Calculated properties

We ran r2SCAN meta-GGA on HfZrPtSe6 (Cm) (remark: doubtful: it includes the strain energy of another functional's geometry) and found that its formation energy is -1.14 eV atom⁻¹. We ran MACE-MPA-0 (machine-learned potential) on cubic WPt₁₂ (Im-3) and found that its v_L (polycrystal) is 3.795 km/s, its shear sound speed (polycrystalline) is 1.724 km/s and its Debye temperature from elastic constants is 228.6 K.